Simulation summary

With GW (G0W0@PBEsol), we obtain for Li<sub>2</sub>TlGaS<sub>4</sub> [I-4, no. 82] a calculated smallest direct gap of 2.965 eV. Calculations on Nb3Mo5 [Fmmm] with DFT (PBEsol) (remark: without LO-TO splitting) yield a highest zone-center phonon of 284 cm⁻¹. With r2SCAN meta-GGA, we obtain for Ca6SnO8 [Fm-3m] a density of 3.748 g/cm³, a mean distance to the nearest neighbour of 2.251 Å, a lattice constant a of 9.522 Å and a mean distance from the Ca site to its 6 nearest neighbours of 2.391 Å. With PET-MAD-S 1.6 (machine-learned potential), we obtain for Rb2AuH [R-3m] a lowest optical phonon at the zone centre (negative if imaginary) of 58.83 cm⁻¹.